DFT results

compound & symmetry & theory & remark & ΔE$_{mix}$ vs. R3m In$_{3}$AlP$_{4}$ and R3m In$_{3}$GaP$_{4}$ [meV/atom] \\
\hline
In6AlGaP8 & Pm & r²SCAN & doubtful: it includes the strain energy of another functional's geometry & 0.369 \\